Calculated properties

CoCu [C2/m, #12]
functional: DFT-PBE
remark: doubtful: the average over energy may be far from the value at the Fermi level itself, and can even change the other way
D(E) averaged from about 0.2 eV below to about 0.2 eV above E<sub>F</sub>: 0.985 states/eV per atom
Fermi-surface average of v<sub>F</sub>: 2.609 10⁵ m/s
spin polarization near the Fermi level: -65.20 %

HfWSi<sub>2</sub> [P4/mmm, #123]
functional: DFT-r2SCAN
D(E) averaged from about 0.2 eV below to about 0.2 eV above E<sub>F</sub>: 0.556 states/eV per atom
Fermi-surface average of v<sub>F</sub>: 4.308 10⁵ m/s

hcp Tc [P63/mmc], +2.4% uniaxial strain along [1-100]
functional: DFT-PBE
D(E) averaged from about 0.2 eV below to about 0.2 eV above E<sub>F</sub>: 1.088 states/eV per atom
Fermi-surface average of v<sub>F</sub>: 4.657 10⁵ m/s
uniaxial tensile stress (negative in compression): 7.700 GPa

Cu3Au-type Ni<sub>3</sub>Mn, (111) plane strained biaxially by +0.5%
functional: DFT-PBEsol
D(E) averaged from about 0.2 eV below to about 0.2 eV above E<sub>F</sub>: 1.117 states/eV per atom
spin polarization near the Fermi level: 9.29 %
largest atomic spin magnetic moment: 3.078 μ_B
strain energy E<sub>s</sub>: 0.688 meV atom⁻¹
⟨σ<sub>∥</sub>⟩ (tension positive): 2.205 GPa
experiment: unstrained Ni3Mn (Pm-3m): ordered moment 3.18 μB (for Mn, ordered alloy, average Mn moment)

TiTeSe [P3m1, #156]
functional: WC
D(E) averaged from about 0.2 eV below to about 0.2 eV above E<sub>F</sub>: 0.415 states/eV per atom
Fermi-surface average of v<sub>F</sub>: 3.576 10⁵ m/s

WMoN<sub>2</sub> [P-3m1, #164], +3% strain along the [0001] axis, no transverse cell relaxation
functional: DFT-PBEsol
D(E) averaged from about 0.2 eV below to about 0.2 eV above E<sub>F</sub>: 0.488 states/eV per atom
Fermi-surface average of v<sub>F</sub>: 6.905 10⁵ m/s

MgAl<sub>3</sub> [Cmmm, #65], +3% biaxial strain parallel to (001), zero out-of-plane strain
functional: DFT-r2SCAN
D(E) averaged from about 0.2 eV below to about 0.2 eV above E<sub>F</sub>: 0.380 states/eV per atom
⟨σ<sub>∥</sub>⟩ (tension positive): 4.436 GPa

Pd<sub>6</sub>Ge<sub>2</sub>Si [P-6, #174], applied [0001]–[11-20] shear of +0.75%
functional: DFT-PBEsol
D(E) averaged from about 0.2 eV below to about 0.2 eV above E<sub>F</sub>: 0.222 states/eV per atom

PbGa<sub>5</sub>P<sub>4</sub> [R3m, #160]
functional: DFT (LDA)
D(E) averaged from about 0.2 eV below to about 0.2 eV above E<sub>F</sub>: 0.098 states/eV per atom

RuPt [R-3m]
functional: DFT-r2SCAN
D(E) averaged from about 0.2 eV below to about 0.2 eV above E<sub>F</sub>: 1.364 states/eV per atom
Fermi-surface average of v<sub>F</sub>: 4.483 10⁵ m/s

TiCoGa<sub>5</sub> [P4/mmm, #123]
functional: DFT-PBE
D(E) averaged from about 0.2 eV below to about 0.2 eV above E<sub>F</sub>: 0.421 states/eV per atom

NbSi<sub>2</sub>CGe<sub>2</sub> [P3m1, #156]
functional: DFT-PBE
remark: doubtful
D(E) averaged from about 0.2 eV below to about 0.2 eV above E<sub>F</sub>: 0.380 states/eV per atom

IrCoAl<sub>2</sub> [P4/mmm, #123], ε_[100] = +2.4%, uniaxial
functional: DFT (LDA)
D(E) averaged from about 0.2 eV below to about 0.2 eV above E<sub>F</sub>: 0.367 states/eV per atom
Fermi-surface average of v<sub>F</sub>: 3.516 10⁵ m/s
largest atomic spin magnetic moment: 0.000 μ_B

Co [Fd-3m]
functional: DFT-PBEsol
D(E) averaged from about 0.2 eV below to about 0.2 eV above E<sub>F</sub>: 1.247 states/eV per atom
spin polarization near the Fermi level: -74.13 %
largest atomic spin magnetic moment: 1.769 μ_B
experiment: Co (phase not stated): ordered moment 1.71 μB (for Co, net of 3d and 4s parts, neutron diffraction)

L21 LaAg<sub>2</sub>In, (110) plane strained biaxially by +3%
functional: DFT-PBEsol
D(E) averaged from about 0.2 eV below to about 0.2 eV above E<sub>F</sub>: 0.417 states/eV per atom
Fermi-surface average of v<sub>F</sub>: 5.690 10⁵ m/s
strain energy E<sub>s</sub>: 11.27 meV atom⁻¹
⟨σ<sub>∥</sub>⟩ (tension positive): 2.520 GPa

LiAg<sub>3</sub> [P6<sub>3</sub>/mmc, #194]
functional: revPBE
remark: doubtful
D(E) averaged from about 0.2 eV below to about 0.2 eV above E<sub>F</sub>: 0.305 states/eV per atom